{"compound": "elementary step RhF* → Rh* + F* on Rh(111) in the presence of 23.8 preadsorbed B* per nm²", "system": "slab cell with a surface area of 1.01 nm²", "method": "RPBE//rev-vdW-DF2", "remark": "the surface itself rearranges; a bond is so stretched that an adsorbate may be little more than its pieces; the layer rearranges into a lower form than its reference; the layer has a lower arrangement that the search missed; the saddle has no imaginary mode on a rigid slab; counts from the reactant's rearranged layer", "activation energy from the adsorbed reactant [eV]": 0.08}
{"compound": "the reaction Ta((CH3)3CN)* → Ta(CH3C(CH2)(CH3)N)* + H* on Si-terminated TaSi2(10-12)", "method": "optB88-vdW//rev-vdW-DF2", "remark": "the same calculation in rev-vdW-DF2 missed its lab check; the barrier may be too low, as DFT didn't follow the whole path", "activation energy from the adsorbed reactant [eV]": 1.02}
{"compound": "cleavage of hydrogen from surface-bound CH2CHNH2, with CHCHNH2 and H both staying adsorbed, on NiSi2(111) terminated by silicon", "method": "r²SCAN+rVV10//rev-vdW-DF2", "remark": "the same calculation in rev-vdW-DF2 missed its lab check", "activation energy from the adsorbed reactant [eV]": 1.30, "transition-state energy referenced to the vapor-phase reactant [eV]": 0.05}
{"compound": "*CH3O → *CH3 + *O on the Al/Sc-terminated Al3Sc(111) facet", "method": "r²SCAN+rVV10//rev-vdW-DF2", "remark": "the same calculation in rev-vdW-DF2 missed its lab check", "activation energy from the adsorbed reactant [eV]": 1.04}
{"compound": "cleavage of fluorine from surface-bound SiF3I, with SiF2I and F both staying adsorbed, on Mo3Si(110) terminated by silicon", "method": "rev-vdW-DF2", "remark": "this method missed its lab check; DFT didn't follow the whole path", "activation energy from the adsorbed reactant [eV]": 0.85, "transition-state energy referenced to the vapor-phase reactant [eV]": 0.35}
{"compound": "dissociation of adsorbed AlH(N(CH3)3) into adsorbed AlH and adsorbed N(CH3)3 on W(110)", "method": "RPBE//rev-vdW-DF2", "activation energy from the adsorbed reactant [eV]": 1.29}
{"compound": "surface reaction HCOOH_ads → HCO_ads + OH_ads over Ru(10-15)", "method": "rev-vdW-DF2", "remark": "this method missed its lab check", "activation energy from the adsorbed reactant [eV]": 0.44, "transition-state energy referenced to the vapor-phase reactant [eV]": -0.87}
{"compound": "reaction Ta(N(CH3)2)2* → Ta(N(CH3)2)* + N(CH3)2* on N-terminated ε-TaN(10-11)", "method": "optB88-vdW//rev-vdW-DF2", "remark": "the same calculation in rev-vdW-DF2 missed its lab check", "activation energy from the adsorbed reactant [eV]": 0.70}
{"compound": "CH3Cl* → CH3* + Cl* on the Si-terminated (10-11) surface of hexagonal MoSi2", "method": "optB88-vdW//rev-vdW-DF2", "remark": "the same calculation in rev-vdW-DF2 missed its lab check", "activation energy from the adsorbed reactant [eV]": 0.97, "transition-state energy referenced to the vapor-phase reactant [eV]": 0.57}
{"compound": "cleavage of chlorine from surface-bound Al(CH3)Cl2, with Al(CH3)Cl and Cl both staying adsorbed, on Al3Ti(110) terminated by aluminum", "method": "RPBE//rev-vdW-DF2", "activation energy from the adsorbed reactant [eV]": 0.21, "transition-state energy referenced to the vapor-phase reactant [eV]": -0.72}
{"compound": "the reaction Mo(CO)6* → Mo(CO)5* + CO* on Mo(110) precovered with 4.6 H per nm²", "system": "1.75 nm² cell", "method": "rev-vdW-DF2", "remark": "this method missed its lab check on clean surfaces' barriers", "activation energy from the adsorbed reactant [eV]": 0.08, "transition-state energy referenced to the vapor-phase reactant [eV]": -4.61, "E_TS(covered) − E_TS(clean), both relative to the gas phase [eV]": -0.01}
{"compound": "the reaction C2H5* → CH3* + CH2* on Al/Ni-terminated NiAl(110)", "method": "RPBE//rev-vdW-DF2", "activation energy from the adsorbed reactant [eV]": 1.62}
{"compound": "*CH2CH → *CH2C + *H on the Al/Co-terminated CoAl(110) facet", "method": "r²SCAN+rVV10//rev-vdW-DF2", "remark": "the same calculation in rev-vdW-DF2 missed its lab check; the slab's lower magnetic state isn't used", "activation energy from the adsorbed reactant [eV]": 0.38}
{"compound": "H2* dissociation to 2 H* on Ir(111) pre-covered with 15.5 Zn atoms/nm²", "system": "slab cell with a surface area of 1.03 nm²", "method": "rev-vdW-DF2", "remark": "this method missed its lab check on clean surfaces' barriers; only an estimate, as no saddle converged", "activation energy from the adsorbed reactant [eV]": 1.46, "reverse reaction barrier with respect to separately adsorbed products [eV]": 0.61, "transition-state energy referenced to the vapor-phase reactant [eV]": 1.43}
{"compound": "reaction Cu(hfac)(vtms)* → Cu(vtms)* + hfac* on Al-terminated θ-CuAl2(001)", "system": "hfac: hexafluoroacetylacetonate, vtms: vinyltrimethylsilane, SiC5H12", "method": "r²SCAN+rVV10//rev-vdW-DF2", "remark": "the same calculation in rev-vdW-DF2 missed its lab check; the barrier may be too low, as DFT didn't follow the whole path; it probably has a faster way to split", "activation energy from the adsorbed reactant [eV]": 0.23, "transition-state energy referenced to the vapor-phase reactant [eV]": -3.32}
{"compound": "CH3C(N)NC(CH2)O(a) → CH3C(N)NCCH2(a) + O(a) on the Cu(111) facet", "method": "RPBE//rev-vdW-DF2", "activation energy from the adsorbed reactant [eV]": 1.47}
{"compound": "decomposition of CH4* into CH3* and H* over Si/Ti-terminated TiSi2(131) in the C54 phase (lattice constants ordered a < b < c)", "method": "optB88-vdW//rev-vdW-DF2", "remark": "the same calculation in rev-vdW-DF2 missed its lab check", "activation energy from the adsorbed reactant [eV]": 0.98, "transition-state energy referenced to the vapor-phase reactant [eV]": 0.52}
{"compound": "reaction Al(CH3CH(CH2)CH3)3Cl* → Al(CH3CH(CH2)CH3)2Cl* + CH3CH(CH2)CH3* on Al-terminated γ-TiAl(110)", "method": "rev-vdW-DF2", "remark": "this method missed its lab check; only an estimate, as no saddle converged", "activation energy from the adsorbed reactant [eV]": 0.36}
{"compound": "*Al(CH3CH(CH2)CH3)3Cl → *Al(CH3CH(CH2)CH3)2Cl + *CH3CH(CH2)CH3 on Al3Ta(110) (Al-terminated)", "method": "RPBE//rev-vdW-DF2", "remark": "an earlier saddle may be higher; only an estimate, as no saddle converged; further bonds break past the saddle", "activation energy from the adsorbed reactant [eV]": 0.55}
{"compound": "the reaction cyclo[CCCH2CHCHCHCHCH]* → cyclo[CCCH2CCHCHCHCH]* + H* on Al/Ir-terminated IrAl(110)", "method": "optB88-vdW//rev-vdW-DF2", "remark": "the same calculation in rev-vdW-DF2 missed its lab check", "activation energy from the adsorbed reactant [eV]": 1.52}
{"compound": "elementary step CH2CHC* → CHCHC* + H* on the Si-terminated (210) surface of HfSi (cell with b < c < a)", "method": "RPBE//rev-vdW-DF2", "activation energy from the adsorbed reactant [eV]": 1.20}
{"compound": "*Ti(NH3)I2 → *Ti(NH2)I2 + *H on the N/Ti-terminated TiN(100) facet", "method": "optB88-vdW//rev-vdW-DF2", "remark": "the same calculation in rev-vdW-DF2 missed its lab check", "activation energy from the adsorbed reactant [eV]": 0.59}
{"compound": "SiIN(C(CH3)(NCH3))(CH3)* → Me-amd* + SiI* on the Ni/Si-terminated NiSi(111) surface", "system": "Me-amd: N,N'-dimethylacetamidinate", "method": "r²SCAN+rVV10//rev-vdW-DF2", "remark": "the same calculation in rev-vdW-DF2 missed its lab check; the surface itself rearranges; a lower path, on which other bonds change too, may exist", "activation energy from the adsorbed reactant [eV]": 0.46}
{"compound": "CH2C(CH)O(a) → CH2C(C)O(a) + H(a) on the Pt(111) facet", "method": "optB88-vdW//rev-vdW-DF2", "remark": "the same calculation in rev-vdW-DF2 missed its lab check", "activation energy from the adsorbed reactant [eV]": 0.59}